Simulation summary

Q: What does r2SCAN give for Tb3Cr3Ge2Te2 (P4mm) (remark: 4f moments left out; the magnetic order is undecided)?
A: The maximum magnetic moment on an individual atom is 3.82 μB, the saturation magnetic polarisation Js is 0.21 T, the magnitude of the spin polarisation of the Fermi-level density of states is 20 % and the energy advantage of parallel spin alignment over the best alternative arrangement is -319.8 meV per magnetic atom.

Q: What does r2SCAN give for monoclinic Ni2AlZr2N5 (#7)?
A: The maximum magnetic moment on an individual atom is 1.47 μB, the saturation magnetic polarisation Js is 0.11 T and the energy advantage of parallel spin alignment over the best alternative arrangement is -164 meV per magnetic atom.

Q: What does r2SCAN+rVV10 give for Al2MoSe4 (P-1) (remark: the magnetic order is undecided)?
A: The maximum magnetic moment on an individual atom is 0.23 μB, the saturation magnetic polarisation Js is 0.00 T, the magnitude of the spin polarisation of the Fermi-level density of states is 0.00 % and the energy advantage of parallel spin alignment over the best alternative arrangement is -2 meV per magnetic atom.

Task: estimate the r2SCAN result for Sr2Ni15Cu2 (R-3m).
Answer: maximum magnetic moment on an individual atom 0.69 μB, saturation magnetic polarisation Js 0.40 T, magnitude of the spin polarisation of the Fermi-level density of states 70 % and energy advantage of parallel spin alignment over the best alternative arrangement 38 meV per magnetic atom

Q: What does r2SCAN give for cubic Mn2CoZn (#225)?
A: The maximum magnetic moment on an individual atom is 3.52 μB, the saturation magnetic polarisation Js is 1.93 T, the magnitude of the spin polarisation of the Fermi-level density of states is 12 % and the energy advantage of parallel spin alignment over the best alternative arrangement is 72 meV per magnetic atom.

Task: estimate the r2SCAN result for cubic CsFeSiO4 (#216).
Answer: maximum magnetic moment on an individual atom 3.70 μB, saturation magnetic polarisation Js 0.00 T and energy advantage of parallel spin alignment over the best alternative arrangement -28 meV per magnetic atom

Q: What does r2SCAN+U+rVV10 give for orthorhombic CoSnF7 (#20)?
A: The maximum magnetic moment on an individual atom is 3.10 μB, the saturation magnetic polarisation Js is 0.00 T and the energy advantage of parallel spin alignment over the best alternative arrangement is -81 meV per magnetic atom.

Q: What does r2SCAN+U give for tetragonal V3Tc2O10 (#136)?
A: The maximum magnetic moment on an individual atom is 1.49 μB, the saturation magnetic polarisation Js is 0.00 T and the energy advantage of parallel spin alignment over the best alternative arrangement is -8.6 meV per magnetic atom.

Task: estimate the r2SCAN result for tetragonal Li2Mn4GeSbN2 (#123).
Answer: maximum magnetic moment on an individual atom 3.24 μB, saturation magnetic polarisation Js 0.00 T, magnitude of the spin polarisation of the Fermi-level density of states 0.00 % and energy advantage of parallel spin alignment over the best alternative arrangement -150 meV per magnetic atom

Task: estimate the r2SCAN result for hexagonal Cr8Ga4CN3 (#194).
Answer: maximum magnetic moment on an individual atom 2.43 μB, saturation magnetic polarisation Js 0.02 T, magnitude of the spin polarisation of the Fermi-level density of states 8 % and energy advantage of parallel spin alignment over the best alternative arrangement -148 meV per magnetic atom

Q: What does r2SCAN give for orthorhombic Cu3CrTe2S2 (#35)?
A: The maximum magnetic moment on an individual atom is 1.91 μB, the saturation magnetic polarisation Js is 0.00 T, the magnitude of the spin polarisation of the Fermi-level density of states is 0.00 % and the energy advantage of parallel spin alignment over the best alternative arrangement is -7 meV per magnetic atom.

Q: What does r2SCAN+rVV10 give for tetragonal CrIr2O7 (#129) (remark: the magnetic order is undecided)?
A: The maximum magnetic moment on an individual atom is 0.79 μB, the saturation magnetic polarisation Js is 0.00 T and the magnitude of the spin polarisation of the Fermi-level density of states is 0.00 %.

Q: What does r2SCAN give for rhombohedral CrV7Si3BO16 (#160)?
A: The maximum magnetic moment on an individual atom is 2.05 μB, the saturation magnetic polarisation Js is 0.00 T and the energy advantage of parallel spin alignment over the best alternative arrangement is -412 meV per magnetic atom.

Task: estimate the r2SCAN+U result for monoclinic La4Cr4O11 (#6).
Answer: maximum magnetic moment on an individual atom 2.62 μB, saturation magnetic polarisation Js 0.00 T and energy advantage of parallel spin alignment over the best alternative arrangement -146 meV per magnetic atom

Task: estimate the r2SCAN result for Co3Pt7 (C2/m).
Answer: maximum magnetic moment on an individual atom 2.27 μB, saturation magnetic polarisation Js 0.72 T, magnitude of the spin polarisation of the Fermi-level density of states 25 % and energy advantage of parallel spin alignment over the best alternative arrangement 30 meV per magnetic atom

Task: estimate the r2SCAN result for tetragonal TbFeSi (#109) (remark: 4f moments left out).
Answer: maximum magnetic moment on an individual atom 2.51 μB, saturation magnetic polarisation Js 0.00 T, magnitude of the spin polarisation of the Fermi-level density of states 0.00 % and energy advantage of parallel spin alignment over the best alternative arrangement -81 meV per magnetic atom
As measured, TbFeSi (PbFCl type, P4/nmm) has a saturation moment per atom of 1.37 μB.